Calculated properties

GLLB-SC run on HgZn5Te6 in #156 finished: conduction-band effective mass = 0.07 m0
PET-OMat-S (machine-learned potential) run on LaRu12 in #139 finished: volume per atom = 15.7 Å³ per atom
PET-OMAD-S (machine-learned potential) run on PbCdSn2S4 in P2/m finished: polycrystalline shear modulus in the Voigt-Reuss-Hill approximation = 23.01 GPa, Young's modulus E in the Hill approximation = 61.36 GPa, ν_H = 0.333, longitudinal sound speed in the polycrystalline material = 3.869 km/s, aggregate shear-wave velocity V_S = 1.935 km/s, elastic-constant Debye temperature T_D = 226.8 K
r2SCAN+rVV10 run on V2MoSe6 in #2 finished: a = 6.635 angstrom, lattice constant b = 7.429 angstrom, c lattice constant = 8.168 angstrom, theoretical density = 6.080 g/cm3, mean NN distance = 2.440 angstrom
DFT (r2SCAN) run on Rh4CuAl3 in #166, uniaxial [1-100] strain of -0.5% finished: c lattice constant = 20.61 angstrom, theoretical density = 8.857 g/cm3, mean NN distance = 2.540 angstrom, minimum first-shell distance around Al = 2.529 angstrom, maximum distance from Al to its first-shell neighbors = 3.000 angstrom, average Poisson strain = 0.143 %
RS-DDH run on Cs2AlH4F in #123 finished: calculated band gap E_g = 4.10 eV
HISS run on Ti2MnNi2CoAl2 in #115 finished: volume per atom = 12.1 Å³ per atom
DFT (r2SCAN) run on CsMnBiCl6 in #149 finished: formation enthalpy = -1.59 eV atom⁻¹
mBJ run on C6H14P4O4Te2 in #2 finished: conduction-band effective mass = 0.91 m0
vdW-DF2 run on VFe4AlSi2 in #166, R-3m ordered phase, 50% dissimilar pairs (remark: doubtful: it includes the strain energy of another functional's geometry) finished: formation enthalpy = -0.27 eV atom⁻¹
hybrid DFT (HSE06) run on Ba2PdTe in #166 finished: c33 = 45.12 GPa, c44 = 19.82 GPa, ν_H = 0.271, longitudinal sound speed in the polycrystalline material = 3.014 km/s, aggregate shear-wave velocity V_S = 1.690 km/s, elastic-constant Debye temperature T_D = 164.4 K
SevenNet-l3i5 (machine-learned potential) run on Mg7Se6Te in R3m (remark: without LO-TO splitting) finished: highest optical phonon frequency at Γ = 304 cm^-1